DFT results

When tetragonal RuBa₂N₂ (space group I4/mmm) is calculated with DFT-r2SCAN, the lowest ω_opt(Γ) (< 0 if imaginary) is 74.05 cm⁻¹.
We ran DFT-HSE06 on V4Cr (space group I4/m) and found that its formation energy is 0.14 eV/atom.
When MoSeTe (space group P-3m1) is calculated with DFT (LDA), the cell volume per atom is 21.5 A^3/atom.
We ran DFT-r2SCAN on K2NiF4-type MgRb₂F₄ ([100] axis strained uniaxially by +2%) and found that its lowest ω_opt(Γ) (< 0 if imaginary) is 82.04 cm⁻¹.
We ran DFT-PBEsol on hexagonal AgMgBa (space group P-6m2) and found that its lowest ω_opt(Γ) (< 0 if imaginary) is 68.52 cm⁻¹.
We ran DFT (LDA) on cubic AlNbTaTi (space group F-43m) and found that its C44 is 66.36 GPa, its Poisson's ratio (Hill) is 0.371, its aggregate compressional wave velocity VP is 5.125 km/s, its isotropic aggregate VS is 2.318 km/s and its ΘD (elastic) is 307.0 K.
When tetragonal SnCu₂Au₂Sb (space group I4mm) ((001) biaxial strain, ε∥ = +2%, ε⊥ = 0) is calculated with DFT-PBEsol (remark: without LO-TO splitting), the highest-frequency Γ mode without LO–TO splitting is 175 cm⁻¹.
When tetragonal calcium wolframate (+2.25% shear deformation between [110] and [001]) is calculated with DFT-PBEsol, the elastic strain energy is 0.591 meV/atom and the τ is 0.658 GPa.